Calculated properties

We ran PBEsol on rescaled r2SCAN geometries on interstitial F in HfB2 in P6/mmm (under 1 bar each of HF and H2, if no compound forms) (remark: not checked against measurements) and found that its common logarithm of the equilibrium F-to-host atom ratio in solid solution at 100 °C is -87.2, its common logarithm of the equilibrium F-to-host atom ratio in solid solution at 400 °C is -50.7 and its common logarithm of the equilibrium F-to-host atom ratio in solid solution at 800 °C is -33.7.